Simulation summary

Formula; Symmetry; Case; Functional; Remark; Surface energy γ [J m⁻²]; lab value
Co₃Mn; Pm3̄m, #221; (1 1 1) surface, d_slab = 7.9 Å; DFT-PBEsol; doubtful; 2.9; -
CoNi2Si6; P-3m1; (11-20) surface, 5.6 Å film; DFT-PBE; doubtful: it includes the strain energy of another functional's geometry; 1.5; -
CdHgSeTe; P3m1; (11-20) surface, 4.6 Å film; r2SCAN+rVV10; doubtful: it includes the strain energy of another functional's geometry; 0.3; -
MoRu; P6̄m2, #187; (112̄0) surface, d_slab = 9.7 Å; PET-MAD-S 1.6 (machine-learned potential); -; 2.8; -
Y₂O₂Te; I4/mmm, #139; (1 0 0) surface, d_slab = 9.7 Å; LDA (VWN); doubtful: it includes the strain energy of another functional's geometry; 1.5; -
Al₂NP; R3m, #160; (112̄0) surface, d_slab = 3.4 Å; DFT-PBEsol; -; 0.5; -
rock salt PbTe; -; (0 0 1) surface, d_slab = 6.4 Å; WC; -; 0.2; -
Al₃Ga₃As₄Sb₂; Cm, #8; (0 1 0) surface, d_slab = 12.5 Å; DFT-PBE; -; 0.6; -
cubic SrF₂; -; (1 1 0) surface, d_slab = 16.3 Å; DFT-r2SCAN; -; 0.7; SrF2 (fluorite, Fm-3m): surface energy 0.26 J/m² (controlled cleavage)
ZrTiN; Pmn2₁, #31; (1 0 0) surface, d_slab = 7.9 Å; PET-MAD-S 1.6 (machine-learned potential); -; 2.5; -
Sc₂AlN₃; I4/mmm, #139; (1 1 0) surface, d_slab = 11.0 Å; rev-vdW-DF2; doubtful: it includes the strain energy of another functional's geometry; 1.3; -
TiTaO₄; I4̄m2, #119; (1 0 0) surface, d_slab = 3.9 Å; DFT-PBE; -; 0.6; -
B₂NP; R3m, #160; (112̄0) surface, d_slab = 7.2 Å; SevenNet-0 (machine-learned potential); -; 0.2; -
Si₅C₃; Cm, #8; (0 1 0) surface, d_slab = 6.4 Å; DFT-PBEsol; -; 1.3; -
ordered Mg₀.₅Zn₀.₅Se; P3m1, #156; (112̄0) surface, d_slab = 4.1 Å; MACE-MPA-0 (machine-learned potential); -; 0.3; -
beta-ZrSi; -; (0 1 0) surface, d_slab = 19.9 Å; MACE-MPA-0 (machine-learned potential); -; 1.9; -
BaSnS₂; P2₁/c, #14; (0 1 0) surface, d_slab = 6.0 Å; DFT-PBEsol; -; 0.2; -
InGa₂As₃; Imm2, #44; (1 0 0) surface, d_slab = 4.1 Å; SevenNet-0 (machine-learned potential); -; 0.4; -
MnFeB2; Pmc21; (010) surface, 4.0 Å film; DFT-PBEsol; -; 3.5; -
β-MoSi₂; -; (0001) surface, d_slab = 8.8 Å; PET-MAD-S 1.6 (machine-learned potential); -; 1.9; -
CoPt; R3̄m, #166; (112̄0) surface, d_slab = 5.3 Å; DFT-r2SCAN; doubtful: it includes the strain energy of another functional's geometry; 2.0; -
ordered NiP₀.₅As₀.₅; P6̄m2, #187; (112̄0) surface, d_slab = 7.0 Å; PET-OMat-S (machine-learned potential); -; 0.7; -
CuPt-type In₀.₅Ga₀.₅As; -; (112̄0) surface, d_slab = 8.3 Å; DFT-PBE; doubtful: it includes the strain energy of another functional's geometry; 0.4; -
InAl₂N₃; P3m1, #156; (112̄0) surface, d_slab = 6.5 Å; PET-OMat-S (machine-learned potential); -; 1.6; -
beta-MoB2; R-3m; (11-20) surface, 9.1 Å film; DFT-r2SCAN; doubtful: it includes the strain energy of another functional's geometry; 3.1; -
EuGeN₂; P3m1, #156; (112̄0) surface, d_slab = 3.5 Å; PET-OMat-S (machine-learned potential); -; 0.2; -
ordered Hf₀.₅Ti₀.₅Si; Pmn2₁, #31; (1 0 0) surface, d_slab = 5.5 Å; DFT-PBE; doubtful: it includes the strain energy of another functional's geometry; 1.9; -
PdNi₃Si₄; P2₁/m, #11; (0 1 0) surface, d_slab = 8.5 Å; DFT-PBE; -; 1.6; -
NbTi; Cmmm, #65; (1 0 0) surface, d_slab = 6.4 Å; DFT-PBE; doubtful: it includes the strain energy of another functional's geometry; 2.0; -
InScO3; R3c; (11-20) surface, 10.9 Å film; MACE-MPA-0 (machine-learned potential); -; 1.3; -
Si₂CGe; P3m1, #156; (112̄0) surface, d_slab = 8.7 Å; DFT-PBE; -; 0.2; -
dhcp Co; -; (0001) surface, d_slab = 6.0 Å; DFT-PBEsol; -; 2.6; Co (Fm-3m): mean surface energy 2.282 J/m² (high temperature, near melting point)